At the HSE level, a Cl interstitial (Cl_i) in 3R-MoS2 (remark: a lower state may be missing; this method missed its lab check) shows a transition level above valence band (+1/-1) of 0.69 eV and a transition level below conduction band (+1/-1) of 0.65 eV.
At the r2SCAN+rVV10 + spin-orbit coupling level, Li interstitial inside the layer of free-standing monolayer 2H-MoTe2 (remark: the same atoms are lower as another defect; such values missed their lab check) shows a transition level above valence band (+1/0) of -0.29 eV, a transition level below conduction band (+1/0) of 1.33 eV, a transition level relative to the vacuum level (+1/0) of -5.24 eV, a transition level above valence band (0/-1) of 0.93 eV, a transition level below conduction band (0/-1) of 0.11 eV and a transition level relative to the vacuum level (0/-1) of -4.01 eV.
According to HSE, a Pd-on-Mg substitution (Pd_Mg) in B1 MgO (remark: less sure for a partly filled d or f shell; the host's gap may be too narrow) has a transition level above valence band (+2/+1) of 1.70 eV, a transition level below conduction band (+2/+1) of 4.84 eV, a transition level above valence band (+1/0) of 2.22 eV, a transition level below conduction band (+1/0) of 4.32 eV, a transition level above valence band (0/-1) of 4.26 eV and a transition level below conduction band (0/-1) of 2.28 eV.
According to r2SCAN with HSE06 band edges, a H-on-N substitution (H_N) in alpha-Si3N4 (2a site, CN = 3 (Si), d_avg = 1.73 Å) (remark: the host's gap may be too narrow) has a transition level above valence band (+2/0) of 1.73 eV and a transition level below conduction band (+2/0) of 4.40 eV.
At the dielectric-dependent range-separated hybrid r2SCAN level, substitutional nitrogen on the sulfur sublattice of a suspended 2H-WS2 monolayer at 2% compressive biaxial strain (remark: such values missed their lab check) shows a transition level above valence band (0/-1) of 1.24 eV, a transition level below conduction band (0/-1) of 1.89 eV and a transition level relative to the vacuum level (0/-1) of -5.12 eV.
According to DD-r2SCAN, the In–vacancy pair (In_Si–V_Si) in diamond cubic Si (Fd-3m) (most stable configuration of each charge state) (remark: the spin is unsure) has a transition level above valence band (0/-1) of 0.57 eV, a pressure coefficient of the transition level's height above the valence band (0/-1) of 1 meV/GPa and a pressure coefficient of the transition level's depth below the conduction band (0/-1) of -18 meV/GPa.
At the DD-RSH-CAM level, a W interstitial (W_i) in CuAu-I GaAlAs2 (alloy with ordered site occupancies) (remark: a lower state may be missing; spin-orbit coupling matters here, and is left out; less sure for a partly filled d or f shell; this method missed its lab check) shows a transition level above valence band (+2/+1) of 0.55 eV, a transition level below conduction band (+2/+1) of 1.49 eV, a transition level above valence band (+1/0) of 1.01 eV and a transition level below conduction band (+1/0) of 1.02 eV.
According to r²SCAN, As on O's site in monoclinic HfO2 (P21/c) (on the O site with 3 Hf neighbours at a mean 2.08 Å, net spin 0 μB at charge +3 and 1 μB at charge +2, in a metastable form at charge +3) (remark: it has rearranged away from the named sites; one charge is never the lowest (negative U); this method missed its lab check) has a transition level above valence band (+3/+2) of 1.78 eV and a transition level below conduction band (+3/+2) of 2.81 eV.
At the DD-r2SCAN level, a Ru-on-Zr substitution (Ru_Zr) in m-ZrO2 (most stable configuration of each charge state) (remark: not checked against measurements) shows a transition level above valence band (0/-1) of 3.17 eV, a pressure coefficient of the transition level's height above the valence band (0/-1) of 17 meV/GPa and a pressure coefficient of the transition level's depth below the conduction band (0/-1) of -15 meV/GPa.
At the r2SCAN with HSE06 band edges level, a Cr-on-Ga substitution (Cr_Ga) in wurtzite GaN (P63mc) (remark: less sure for a partly filled d or f shell; the host's gap may be too narrow; this method missed its lab check) shows a transition level above valence band (+1/0) of 2.37 eV and a transition level below conduction band (+1/0) of 0.84 eV.
Experiment gives GaP (F-43m) a defect level above the valence band of 500 meV (for Ni, acceptor, Ni3+ (d7)), a defect level below the conduction band of 0.82 eV (for Ni, acceptor, one of two levels), a defect level above the valence band of 1.57 eV (for Ni, second acceptor level, Ni2+/Ni+, Ga site, optical) and a defect level below the conduction band of 0.82 eV (for Ni, second acceptor, substitutional, DLTS and transient capacitance). According to HSE, a Ni-on-Ga substitution (Ni_Ga) in 3C-GaP (remark: less sure for a partly filled d or f shell; this method missed its lab check) has a transition level above valence band (0/-1) of 0.40 eV, a transition level below conduction band (0/-1) of 1.86 eV, a transition level above valence band (-1/-2) of 1.68 eV and a transition level below conduction band (-1/-2) of 0.58 eV.
Experimentally, AlN (P63mc) has a defect level below the conduction band of 250 meV (for Si, donor). According to r²SCAN, a Si-on-N substitution (Si_N) in w-AlN (most stable configuration of each charge state) (remark: not checked against measurements) has a transition level above valence band (+1/0) of 1.76 eV, a pressure coefficient of the transition level's height above the valence band (+1/0) of 9 meV/GPa and a pressure coefficient of the transition level's depth below the conduction band (+1/0) of 33 meV/GPa.
At the DD-RSH-CAM level, a Ba-on-Mg substitution (Ba_Mg) in normal spinel MgAl2O4 (remark: a charge may not be stable; the carriers may be the host's own; the host's gap may be too wide) shows a transition level above valence band (+3/+2) of 1.16 eV and a transition level below conduction band (+3/+2) of 8.08 eV.
According to HSE, Au on C's site in C (Fd-3m) (remark: spin-orbit coupling matters here, and is left out; less sure for a partly filled d or f shell; the host's gap may be too narrow) has a transition level above valence band (-1/-2) of 4.60 eV and a transition level below conduction band (-1/-2) of 0.69 eV.
According to DD-r2SCAN, a Rh interstitial (Rh_i) in α-Al2O3 (R-3c) (μ_tot(q = +3) = 0 μB, μ_tot(q = +2) = 1 μB, q = +3 in a metastable atomic configuration) has a transition level above valence band (+3/+2) of 4.14 eV and a transition level below conduction band (+3/+2) of 6.01 eV.
At the r2SCAN+rVV10 + spin-orbit coupling level, Si substituting for In in free-standing monolayer InSe (remark: a shallow level, mostly set by the cell's size; depends on the cell's size; such values missed their lab check) shows a transition level above valence band (+1/0) of 1.66 eV, a transition level below conduction band (+1/0) of 0.39 eV and a transition level relative to the vacuum level (+1/0) of -4.58 eV.
According to rev-vdW-DF2, S substituting for Ga in free-standing monolayer GaS (remark: such values missed their lab check) has a transition level above valence band (+1/0) of 0.25 eV, a transition level below conduction band (+1/0) of 2.18 eV, a transition level relative to the vacuum level (+1/0) of -6.20 eV, a transition level above valence band (0/-1) of 0.82 eV, a transition level below conduction band (0/-1) of 1.61 eV and a transition level relative to the vacuum level (0/-1) of -5.63 eV.
According to r2SCAN+rVV10 with HSE06 band edges, a C-on-N substitution (C_N) in hexagonal BN (remark: the host's gap may be too narrow; this method missed its lab check) has a transition level above valence band (0/-1) of 2.56 eV and a transition level below conduction band (0/-1) of 2.96 eV.
According to HSE, isolated gold adatom on an unsupported 2H-WSe2 monolayer (remark: such values missed their lab check) has a transition level above valence band (+1/0) of 0.17 eV, a transition level below conduction band (+1/0) of 1.91 eV, a transition level relative to the vacuum level (+1/0) of -5.31 eV, a transition level above valence band (0/-1) of 1.70 eV, a transition level below conduction band (0/-1) of 0.38 eV and a transition level relative to the vacuum level (0/-1) of -3.77 eV.
At the DD-r2SCAN level, a Fe-on-Si substitution (Fe_Si) in 4H-SiC (most stable configuration of each charge state) (remark: not checked against measurements) shows a transition level above valence band (0/-1) of 1.11 eV, a pressure coefficient of the transition level's height above the valence band (0/-1) of 9 meV/GPa and a pressure coefficient of the transition level's depth below the conduction band (0/-1) of -6 meV/GPa.
According to HSE, P-for-S substitution in a suspended 2H Janus WSSe monolayer (remark: the carrier is lower when delocalised; such values missed their lab check) has a transition level above valence band (+1/0) of -0.34 eV, a transition level below conduction band (+1/0) of 2.58 eV and a transition level relative to the vacuum level (+1/0) of -6.16 eV.
According to r²SCAN, a Ga-on-P substitution (Ga_P) in zincblende InP (total spin moment of 1 μB in the -1 charge state and 0 μB in the -2 charge state) (remark: this method missed its lab check) has a transition level above valence band (-1/-2) of 0.87 eV and a transition level below conduction band (-1/-2) of 0.16 eV.
At the HSE06 + a hydrogenic model with r2SCAN's band mass level, a S-on-N substitution (S_N) in wurtzite InN (remark: an unsure finite-size correction; this method missed its lab check) shows a transition level above valence band (+1/0) of 0.68 eV and a transition level below conduction band (+1/0) of 0.00 eV.
According to HSE, a Mg-on-Y substitution (Mg_Y) in cubic Y2O3 (Ia-3) (Wyckoff position 24d, coordinated by 6 O at an average distance of 2.28 Å) (remark: a charge may not be stable; the host's gap may be too narrow; not checked against measurements) has a transition level above valence band (+3/+2) of 0.06 eV and a transition level below conduction band (+3/+2) of 5.59 eV.